Calculated properties

| formula | case | functional | remark | result |
|---|---|---|---|---|
| isolated C⁰–Ge⁰ atom pair | lowest-energy electronic solution found, vs. two non-interacting atoms | scalar-relativistic ωB97M-V | not checked against measurements | interatomic potential at 0.125 Å 9194.9 eV; interatomic potential at 0.15 Å 6630.5 eV; interatomic potential at 0.2 Å 3761.3 eV; interatomic potential at 0.25 Å 2346.9 eV; interatomic potential at 0.3 Å 1580.9 eV; interatomic potential at 0.35 Å 1115.4 eV |
| isolated Rh⁰–Lu⁰ atom pair | lowest-energy electronic solution found, vs. two non-interacting atoms | scalar-relativistic LDA | not checked against measurements | interatomic potential at 0.8 Å 602.5 eV; interatomic potential at 0.9 Å 349.8 eV; interatomic potential at 1 Å 205.3 eV; interatomic potential at 1.1 Å 121.3 eV; interatomic potential at 1.2 Å 71.13 eV; interatomic potential at 1.3 Å 40.39 eV |